rhombohedral Mg3Zn4O7 [#160] (R3m chemical order, 14% hetero-pairs) was studied in MACE-MPA-0 (machine-learned potential), where its energy per atom referenced to the R3m-ordered phase with 29% unlike pairs equals 3.277 meV per atom.